According to HSE06 on r2SCAN geometries, a Ga atom (bonded to 4 O; 3.67 Å from the defect) at interstitial H (charge +1; as a hydroxyl; nearest metals Zn at 2.3 Å, Ga at 2.5 Å, In at 2.6 Å, Zn at 2.8 Å and In at 2.9 Å) in low-density amorphous structure of InGaZnO₄ at 5.53 grams per cubic centimetre (remark: such values missed their lab check; a learned potential made the glass) has a C_Q (e²qQ/h) of ⁷¹Ga of -20.3 MHz.
According to HSE06 on r2SCAN geometries, a Ga atom (bonded to 5 O; to 4 O without the defect; 3.58 Å from the defect) at interstitial H (charge -1; as H on metal; nearest metals Ga at 1.5 Å, Ga at 2.9 Å, Ga at 2.9 Å, Ga at 3.0 Å and Ga at 3.0 Å) in a-Ga₂O₃ (remark: such values missed their lab check; a learned potential made the glass; usually not the lowest form at this charge; includes a lasting rearrangement of the glass; the sign means little, as η is near 1) has a C_Q (e²qQ/h) of ⁷¹Ga of 18.1 MHz.
According to r2SCAN, a Ga atom (bonded to 4 O at 1.82 to 1.89 Å) (the 2nd highest in coupling of 3 such) in amorphous In-Ga-Zn oxide (In:Ga:Zn = 1:3:2) (defect-free, quenched sample 1) (remark: such values missed their lab check; a learned potential made the glass) has a C_Q (e²qQ/h) of ⁷¹Ga of 19.4 MHz and an asymmetry parameter of the nuclear quadrupole interaction of 0.39.